Computed values

tetragonal lanthanum gallate (LaGaO$_{3}$) in No. 140 by r2SCAN, of the electrons alone, at long wavelengths => refractive index 2.163, birefringence 0.062
rhombohedral Bi2 Cs2 O6 Zr1 in No. 166 by r2SCAN, of the electrons alone, at long wavelengths => refractive index 1.979, birefringence 0.274
monoclinic K1 O4 Rb1 W1 in No. 12 by r2SCAN, of the electrons alone, at long wavelengths => refractive index 1.600, birefringence 0.017
tetragonal Ca1 Mg1 N4 Zr2 in No. 119 by r2SCAN, of the electrons alone, at long wavelengths => refractive index 2.973, birefringence 0.217
monoclinic Bi2 O5 Te1 in No. 8 by r2SCAN, of the electrons alone, at long wavelengths => refractive index 2.275, birefringence 0.032 [measured: Bi2 O5 Te1 (smirnite, Aem2): refractive index = 2.35 (at 589 nm, least principal value)]
K2Th2P3F in R-3m by r2SCAN, of the electrons alone, at long wavelengths => refractive index 2.749, birefringence 1.014
trigonal lithium hexafluorosilicate (Li$_{2}$SiF$_{6}$) in No. 162 by r2SCAN, of the electrons alone, at long wavelengths => refractive index 1.414, birefringence 0.001
NaInGe$_{2}$O$_{6}$ pyroxene by r2SCAN, of the electrons alone, at long wavelengths => refractive index 1.809, birefringence 0.007
monoclinic Ca2 O6 Sr1 in No. 5 by r2SCAN, of the electrons alone, at long wavelengths => refractive index 1.762, birefringence 0.100
arsenopyrite-type RuSbTe in No. 14 by r2SCAN, of the electrons alone, at long wavelengths => refractive index 4.490, birefringence 0.219
monoclinic sodium hexafluorohafnate (Na$_{2}$HfF$_{6}$) in No. 14 by r2SCAN, of the electrons alone, at long wavelengths => refractive index 1.431, birefringence 0.013
trigonal ordered Na$_{0.5}$Li$_{1.5}$ZrN$_{2}$ in No. 156 by r2SCAN, of the electrons alone, at long wavelengths => refractive index 2.633, birefringence 0.338
tetragonal Ac1 Nb1 O4 in No. 88 by r2SCAN, of the electrons alone, at long wavelengths => refractive index 2.005, birefringence 0.039
hexagonal cesium lithium tungstate (CsLiWO$_{4}$) in No. 173 by r2SCAN, of the electrons alone, at long wavelengths => refractive index 1.585, birefringence 0.006
orthorhombic lanthanum sulfide bromide (LaSBr) in No. 62 by r2SCAN, of the electrons alone, at long wavelengths => refractive index 2.366, birefringence 0.021
rhombohedral Li1 P3 Zn4 in No. 166 by r2SCAN, of the electrons alone, at long wavelengths => refractive index 3.301, birefringence 0.174
La2WO6 in Ccce by r2SCAN, of the electrons alone, at long wavelengths => refractive index 2.016, birefringence 0.002
BeHfSe3 in Cmc21 by r2SCAN, of the electrons alone, at long wavelengths => refractive index 2.827, birefringence 0.685
alpha-strontium metatantalate by r2SCAN, of the electrons alone, at long wavelengths => refractive index 2.115, birefringence 0.191
Ho2TiO5 in Pnma by r2SCAN, of the electrons alone, at long wavelengths => refractive index 2.039, birefringence 0.038
monoclinic O4 Sb1 Ta1 in No. 9 by r2SCAN, of the electrons alone, at long wavelengths => refractive index 2.310, birefringence 0.162 [measured: O4 Sb1 Ta1 (stibiotantalite, Pna21): refractive index = 2.46 (single crystal, at 589 nm, greatest principal value), size of the birefringence = 0.08 (single crystal, at 589 nm)]
rhombohedral Bi1 O4 Pa1 in No. 166 by r2SCAN, of the electrons alone, at long wavelengths => refractive index 2.487, birefringence 0.112
monoclinic Au1 Rh1 S2 in No. 12 by r2SCAN, of the electrons alone, at long wavelengths => refractive index 4.286, birefringence 0.444
Li2ZnF4 in I-42m by r2SCAN, of the electrons alone, at long wavelengths => refractive index 1.387, birefringence 0.028